1. MnSe₃Sn (space group R3, no. 146), ferromagnetic order: PBEsol net magnetic moment 0.70 μB/atom
2. Mn2SeTe (space group P2/m), +3% uniaxial strain along [001]: r²SCAN largest spin moment on one atom 4.398 μB, energy relative to the unstrained cell 5.923 meV/atom, uniaxial stress, positive in tension 2.648 GPa
3. ordered NaTa₀.₅Nb₀.₅O₃ (space group Fm3̄m, no. 225): SevenNet-l3i5 (machine-learned potential) lowest optical phonon at the zone centre (negative if imaginary) -125.7 cm⁻¹
4. Co₂NiRuSi₈ (space group Cmmm, no. 65), +1% (001) biaxial strain: GFN1-xTB (tight binding) (remark: doubtful: it relaxed to a cell whose proportions differ from the given one's by over 8%) volume 14.9 Å³/atom
5. AlAs₂B (space group I2₁2₁2₁, no. 24), -3% strain along the [001] axis, no transverse cell relaxation: LAK mean electron effective mass 0.38 m_e
6. I₂Mg (space group R3̄m, no. 166), (0001) in-plane biaxial strain of +3%, no out-of-plane cell relaxation: PBEsol+D3(BJ) calculated band gap 2.94 eV
7. NiBr2 (space group P-3m1): LDA net magnetic moment 0.67 μB/atom
8. InLiO (space group P4222), at 4 GPa: PBE density of states within about 0.4 eV of the Fermi level 0.309 states/eV per atom
9. BiSbTe₃, two-dimensional structure, +0.75% equibiaxial in-plane strain: WC ionization energy 5.07 eV
10. Cd2SeTe (space group P3m1), +2.4% biaxial strain in the (0001) plane: PET-OMAD-S+D3(BJ) (machine-learned potential) volume 30.8 Å³/atom
11. Al₁₀RuTi₅ (space group P4mm, no. 99): r²SCAN volume 15.4 Å³/atom
12. GeSiO4 (space group Cmmm), +3% shear strain between [001] and [010]: r²SCAN static dielectric constant 11.8
13. In₃O₄ (space group Fd3̄m, no. 227): PBEsol (remark: doubtful: it includes the strain energy of another functional's geometry) formation energy -1.51 eV/atom
14. O₁₃Pb₄Sb₂Zr₂ (space group Imm2, no. 44): r²SCAN longest distance from O to its first shell of neighbours 2.330 Å
15. rock-salt CaS, (001) in-plane biaxial strain of +1.5%, no out-of-plane cell relaxation: optB88-vdW (remark: doubtful) mean electron effective mass 0.44 m_e
16. wurtzite AlN (space group P6₃mc, no. 186): GW (G₀W₀@PBEsol) calculated smallest direct gap 5.623 eV; vs lab value: band gap 6.2 eV (2H, 300 K)
17. SeTeV (space group P6̄m2, no. 187): rev-vdW-DF2 volume 22.4 Å³/atom
18. YTaO4 (space group P-4m2): WC hole mass (harmonic mean over directions) 1.342 m_e
19. SrCaTi2O6 (space group I-42m), +1.5% shear strain between [100] and [001]: MACE-MPA-0 (machine-learned potential) energy relative to the unstrained cell -1.712 meV/atom, shear stress 1.173 GPa
20. ordered AlP₀.₆As₀.₄ (space group R3m, no. 160), +1% uniaxial deformation along [0001]: HSEsol calculated smallest direct gap 2.893 eV
21. ScInN2 (space group P4/mmm): GW (G₀W₀@PBE) calculated smallest direct gap 1.047 eV
22. B2 CoFe (space group Pm-3m), at 10 GPa: r²SCAN net magnetic moment 2.37 μB/atom; vs lab value: CoFe (Pm-3m) at ambient pressure: saturation moment per atom 2.5 μB (0 K)
23. NbO₄Ti (space group P4̄2₁m, no. 113): r²SCAN (remark: doubtful) density of states within about 0.4 eV of the Fermi level 0.404 states/eV per atom, spin polarisation near the Fermi level 70.68 %
24. ordered Ta₀.₂₅Nb₀.₇₅Co₂ (space group P4̄m2, no. 115), (001) in-plane biaxial strain of -3%, no out-of-plane cell relaxation: PBE density of states within about 0.4 eV of the Fermi level 1.325 states/eV per atom, energy relative to the unstrained cell 40.00 meV/atom, mean in-plane stress, positive in tension -19.19 GPa